Simulation summary

## eta-AuSn<sub>4</sub> in Ccce, +1% biaxial strain in the (001) plane, other dimensions held
LDA+SOC results
DOS within ~0.2 eV of E<sub>F</sub>: 0.469 states/eV per atom

## Sr2HfZrO6 in I4/m
r²SCAN results
computed energy band gap: 4.46 eV

## As2S3, sheet
PBEsol results
avg. NN distance r<sub>NN</sub>: 2.371 Å
out-of-plane distance between the outermost atoms: 5.464 Å
a: 3.556 Å
unit-cell parameter b: 8.999 Å
average distance from the S site to its first coordination shell: 2.442 Å

## Sn2GeC2 in R3m
PBE results
formation energy per atom: 0.70 eV per atom